First-principles data

Compound & Symmetry & System & Theory & Result \\
\hline
monoclinic HfO2 & P2_1/c, #14 & La–H defect pair (La_Hf–H_i), charge +1, spin 1/2, about C1 symmetry, nucleus: O with 2 Hf at 2.05 to 2.10 Å, 1 O at 2.09 Å and 1 La at 2.34 Å, with the most spin & HSE06 hybrid DFT & ¹⁷O hyperfine coupling (A_xx + A_yy + A_zz)/3 -58.5 MHz; ¹⁷O anisotropic hfi parameter (A∥ − a)/2 -80.2 MHz; ¹⁷O nuclear quadrupole coupling e²Qq/h -8.05 MHz; asymmetry parameter of the electric-field-gradient (EFG) tensor 0.32; spin-up minus spin-down electron count in the atom's Voronoi cell 0.483 electrons; s contribution to the site's PAW-sphere spin magnetisation 0.010 electrons \\
quartz (SiO2) & P3_221, #154 & Mg–vacancy defect pair (MgSi–VO), charge -1, spin 1/2, about C1 symmetry, nucleus: O with 1 Si at 1.55 Å and 1 Mg at 1.82 Å, 4.28 Å from the atom with the most spin & PBEsol on HSE06 geometries & ¹⁷O hyperfine coupling (A_xx + A_yy + A_zz)/3 -2.75 MHz; ¹⁷O anisotropic hfi parameter (A∥ − a)/2 -1.42 MHz; ¹⁷O nuclear quadrupole coupling e²Qq/h -2.30 MHz; spin-up minus spin-down electron count in the atom's Voronoi cell 0.010 electrons \\